Calculations on triclinic In7 La4 Li2 Mg1 Pt2 (space group P1) with MACE-MPA-0 (machine-learned potential) yield an enthalpy of formation of -0.58 eV/atom.

Calculations on tetragonal N1 W1 (space group I4_1md) with r²SCAN+SOC yield an electronic DOS in a window of about ±0.4 eV centered on the Fermi energy of 0.395 states/eV per atom.

With HSE06, we obtain for a neutral O vacancy (site 8 of 8) in BiTeO4 (space group Cc) (24-atom cell) a calculated maximum gap around the Fermi energy of 2.837 eV and a calculated HOMO-LUMO energy gap ΔEHL of 2.837 eV.

With r2SCAN, we obtain for a (110) film of La2 Sc1 (~10 Å thick, outermost La replaced by Y) a vacuum work function of 2.82 eV.

With r2SCAN, we obtain for monoclinic ordered YSc2.5In0.5N4 (space group C2/m) a cell length a of 10.86 Å, a cell length b of 3.279 Å and a lattice parameter c of 11.31 Å.

With HSE06, we obtain for the (100) face of orthorhombic Pd3 Se1 (space group Cmcm) (7.7 Å thick film) (remark: doubtful: it includes the strain energy of another functional's geometry) a surface energy per unit area of 1.20 J m-2.

Calculations on Ag substituting for Tl in Li5Tl2 (space group R-3m) (1 in 8) with PBEsol yield an energy of substitution of 0.50 eV.

Calculations on substitutional P on the Se site (next to 2 Bi, 1 La and 3 Li) in monoclinic Bi1 La1 Li2 Se4 (space group P2/m) (1 of 16 replaced) with HSE06 yield a calculated maximum gap around the Fermi energy of 1.775 eV and a calculated HOMO-LUMO energy gap ΔEHL of 0.000 eV.

Calculations on the (11-20) surface of In2TeSe (space group R-3m) (6.4 Å film) with LDA yield a vacuum work function of 4.72 eV.

Calculations on substitutional Al on the Ge site (site 3 of 3) in monoclinic ordered RhGe0.75Si0.25 (space group Pm) (1 of 12 replaced) with r2SCAN yield a cell length a of 5.676 Å, a cell length b of 3.172 Å, a lattice parameter c of 6.499 Å, an average nearest-neighbor distance at the 8-coordinate dopant site of 2.605 Å and a change in cell volume per atom of -0.624 %.

With r2SCAN, we obtain for the (010) face of orthorhombic Li1 Rb2 S4 V1 (space group Fddd) (6.5 Å thick film) a valence band maximum below the vacuum level of 5.24 eV.

With MS1, we obtain for the (100) face of monoclinic Ag1 S2 Sb1 (space group P2/c) (9.8 Å thick film) an electron affinity χ of 3.97 eV.